{"compound": "D022-Mn3Ga", "space_group": "I4/mmm", "method": "r2SCAN meta-GGA", "incompressibility [GPa]": 102}
{"compound": "OsTaGe", "space_group": "Pnma", "method": "r2SCAN meta-GGA", "incompressibility [GPa]": 255}
{"compound": "Hg₃ZrGeTe", "space_group": "P4/nmm", "method": "r2SCAN meta-GGA", "incompressibility [GPa]": 32}
{"compound": "Ni6Al3Si", "space_group": "R3m", "method": "r2SCAN meta-GGA", "incompressibility [GPa]": 195}
{"compound": "OsRuCr", "space_group": "Ama2", "method": "r2SCAN meta-GGA", "incompressibility [GPa]": 253}
{"compound": "W3MoB4", "space_group": "Amm2", "method": "r2SCAN meta-GGA", "incompressibility [GPa]": 351}
{"compound": "Hf(CN2)2", "space_group": "C2/c", "method": "r2SCAN meta-GGA", "incompressibility [GPa]": 42}
{"compound": "Fe₂CaB₆", "space_group": "Immm", "method": "r2SCAN meta-GGA", "incompressibility [GPa]": 204}
{"compound": "vacancy-ordered double perovskite PtCs₂Cl₆", "method": "r2SCAN meta-GGA", "incompressibility [GPa]": 12}
{"compound": "In₅P₃Te₃", "space_group": "Pmm2", "method": "r²SCAN+rVV10", "incompressibility [GPa]": 46}
{"compound": "PuSrO₄", "space_group": "C2/m", "method": "r2SCAN meta-GGA", "incompressibility [GPa]": 134}
{"compound": "AuMgSb", "space_group": "F4̄3m", "method": "r2SCAN meta-GGA", "incompressibility [GPa]": 79}